Computed values

Compound	Symmetry	System	Method	Remark	Result
B4GaN5	R3m	+2% equibiaxial strain in (10-10), other strain components zero	r²SCAN+rVV10	-	direction-averaged hole mass mh (harmonic mean) 0.863 m_e
ordered Ga0.5Al1.5BAs3	Cm	-	DFT (PBE)	-	lattice parameter a 14.36 Å; cell parameter along the b axis 3.794 Å; lattice constant c 9.173 Å; density 4.280 g/cm3; avg. NN distance rNN 2.259 Å; ∠(a, c) of the conventional cell 105.1 degrees
Rh3Co3Al2	P-6m2	-	DFT-LDA	doubtful	atomic volume 12 Å³/atom
ordered Hf0.25Zr0.25Ti0.5S2	Cmm2	(001) biaxial strain, ε = +2%	MACE-MPA-0 (machine-learned potential)	-	atomic volume 22 Å³/atom